Formula & Space group & Case & Theory & Result \\
\hline
NiInO3 & R3c & - & GGA-PBEsol & cell length a 5.196 Å; c 13.32 Å \\
TaNi3 & - & (0001) film, about 13 Å thick & vdW-DF-cx & vacuum work function 4.68 eV \\
Ni & Fm-3m & (110) surface, 6.1 Å film & GGA-PBEsol & nearest-neighbor distance averaged over all atoms 2.367 Å; film thickness measured between the outermost atomic centers 4.710 Å; minimum nearest-neighbour distance 2.355 Å \\
Pd2Pt3Ba8 & C2/m & neutral Pd_Pt (site 2 of 2), calculated in a cell of 26 atoms & r²SCAN+rVV10 & density of states N(E) averaged over approximately EF ± 0.4 eV 0.503 states/eV per atom \\